{"formula": "MgCoSi3", "sg": "Cmmm, No. 65", "xc": "r²SCAN", "absorption cross section per unit volume of a small sphere in water from 400 to 700 nm [μm²/μm³]": 15, "absorption cross section per unit volume of a small sphere in water from 700 to 1350 nm [μm²/μm³]": 6.2}
{"formula": "Ba2RhCuSb2", "sg": "P-6m2, No. 187", "xc": "r²SCAN+rVV10", "absorption cross section per unit volume of a small sphere in water from 400 to 700 nm [μm²/μm³]": 22, "absorption cross section per unit volume of a small sphere in water from 700 to 1350 nm [μm²/μm³]": 8.3}
{"formula": "Zr3Ru2Zn", "sg": "P4/mmm, No. 123", "xc": "r²SCAN", "absorption cross section per unit volume of a small sphere in water from 400 to 700 nm [μm²/μm³]": 13, "absorption cross section per unit volume of a small sphere in water from 700 to 1350 nm [μm²/μm³]": 3.6}
{"formula": "Ta3Mn", "sg": "Immm", "xc": "r²SCAN", "absorption cross section per unit volume of a small sphere in water from 400 to 700 nm [μm²/μm³]": 11, "absorption cross section per unit volume of a small sphere in water from 700 to 1350 nm [μm²/μm³]": 3.5}
{"formula": "Y3MgAu2", "sg": "P4/mmm", "xc": "r²SCAN", "absorption cross section per unit volume of a small sphere in water from 400 to 700 nm [μm²/μm³]": 28, "absorption cross section per unit volume of a small sphere in water from 700 to 1350 nm [μm²/μm³]": 7.1}
{"formula": "Y8NSe4S3", "sg": "R-3m, No. 166", "xc": "r²SCAN", "absorption cross section per unit volume of a small sphere in water from 400 to 700 nm [μm²/μm³]": 37, "absorption cross section per unit volume of a small sphere in water from 700 to 1350 nm [μm²/μm³]": 6.6}
{"formula": "YNiRh2", "sg": "R-3m, No. 166", "xc": "r²SCAN", "absorption cross section per unit volume of a small sphere in water from 400 to 700 nm [μm²/μm³]": 13, "absorption cross section per unit volume of a small sphere in water from 700 to 1350 nm [μm²/μm³]": 3.1}
{"formula": "AuSn2Se4", "sg": "Cc", "xc": "r²SCAN+rVV10", "absorption cross section per unit volume of a small sphere in water from 400 to 700 nm [μm²/μm³]": 8.8, "absorption cross section per unit volume of a small sphere in water from 700 to 1350 nm [μm²/μm³]": 7.1}
{"formula": "LaNi2Ge", "sg": "Pmma, No. 51", "xc": "r²SCAN", "absorption cross section per unit volume of a small sphere in water from 400 to 700 nm [μm²/μm³]": 20, "absorption cross section per unit volume of a small sphere in water from 700 to 1350 nm [μm²/μm³]": 5.9}
{"formula": "Mg3RhAg2In3", "sg": "P-62m, No. 189", "xc": "r²SCAN", "absorption cross section per unit volume of a small sphere in water from 400 to 700 nm [μm²/μm³]": 13, "absorption cross section per unit volume of a small sphere in water from 700 to 1350 nm [μm²/μm³]": 4.3}
{"formula": "Ti3TaNb4", "sg": "Immm", "xc": "r²SCAN", "absorption cross section per unit volume of a small sphere in water from 400 to 700 nm [μm²/μm³]": 16, "absorption cross section per unit volume of a small sphere in water from 700 to 1350 nm [μm²/μm³]": 4.0}
{"formula": "TiW", "sg": "P2_1/m, No. 11", "xc": "r²SCAN", "absorption cross section per unit volume of a small sphere in water from 400 to 700 nm [μm²/μm³]": 13, "absorption cross section per unit volume of a small sphere in water from 700 to 1350 nm [μm²/μm³]": 5.3}
{"formula": "SrHf2Pt2", "sg": "I4/mmm, No. 139", "xc": "r²SCAN", "absorption cross section per unit volume of a small sphere in water from 400 to 700 nm [μm²/μm³]": 20, "absorption cross section per unit volume of a small sphere in water from 700 to 1350 nm [μm²/μm³]": 7.9}
{"formula": "MgNbPtCu", "sg": "F-43m, No. 216", "xc": "r²SCAN", "absorption cross section per unit volume of a small sphere in water from 400 to 700 nm [μm²/μm³]": 18, "absorption cross section per unit volume of a small sphere in water from 700 to 1350 nm [μm²/μm³]": 2.9}
{"formula": "Sr2Pt4Zn3Ga", "sg": "P-4m2, No. 115", "xc": "r²SCAN", "absorption cross section per unit volume of a small sphere in water from 400 to 700 nm [μm²/μm³]": 22, "absorption cross section per unit volume of a small sphere in water from 700 to 1350 nm [μm²/μm³]": 4.8}
{"formula": "PtAgAu4", "sg": "Cmmm, No. 65", "xc": "r²SCAN", "absorption cross section per unit volume of a small sphere in water from 400 to 700 nm [μm²/μm³]": 22, "absorption cross section per unit volume of a small sphere in water from 700 to 1350 nm [μm²/μm³]": 4.7}
{"formula": "Zr5Si2Te", "sg": "I4/mcm", "xc": "r²SCAN", "absorption cross section per unit volume of a small sphere in water from 400 to 700 nm [μm²/μm³]": 15, "absorption cross section per unit volume of a small sphere in water from 700 to 1350 nm [μm²/μm³]": 5.6}
{"formula": "La2ZnAl", "sg": "P4/mmm", "xc": "r²SCAN", "absorption cross section per unit volume of a small sphere in water from 400 to 700 nm [μm²/μm³]": 15, "absorption cross section per unit volume of a small sphere in water from 700 to 1350 nm [μm²/μm³]": 3.9}
{"formula": "SrCaAu2Ge2", "sg": "P-3m1", "xc": "r²SCAN", "absorption cross section per unit volume of a small sphere in water from 400 to 700 nm [μm²/μm³]": 29, "absorption cross section per unit volume of a small sphere in water from 700 to 1350 nm [μm²/μm³]": 7.4}
{"formula": "La3Mg2Ag4", "sg": "C2/m", "xc": "r²SCAN", "absorption cross section per unit volume of a small sphere in water from 400 to 700 nm [μm²/μm³]": 31, "absorption cross section per unit volume of a small sphere in water from 700 to 1350 nm [μm²/μm³]": 4.4}
{"formula": "BaMgTl", "sg": "P4/nmm, No. 129", "xc": "r²SCAN", "absorption cross section per unit volume of a small sphere in water from 400 to 700 nm [μm²/μm³]": 18, "absorption cross section per unit volume of a small sphere in water from 700 to 1350 nm [μm²/μm³]": 7.1}
{"formula": "Sc6Cu5Ag", "sg": "Cmmm", "xc": "r²SCAN", "absorption cross section per unit volume of a small sphere in water from 400 to 700 nm [μm²/μm³]": 27, "absorption cross section per unit volume of a small sphere in water from 700 to 1350 nm [μm²/μm³]": 9.3}
{"formula": "Pt5ZnTe", "sg": "P4/mmm, No. 123", "xc": "r²SCAN", "absorption cross section per unit volume of a small sphere in water from 400 to 700 nm [μm²/μm³]": 13, "absorption cross section per unit volume of a small sphere in water from 700 to 1350 nm [μm²/μm³]": 2.2}
{"formula": "Co2NiGe", "sg": "I4/mmm, No. 139", "xc": "r²SCAN", "absorption cross section per unit volume of a small sphere in water from 400 to 700 nm [μm²/μm³]": 16, "absorption cross section per unit volume of a small sphere in water from 700 to 1350 nm [μm²/μm³]": 5.5}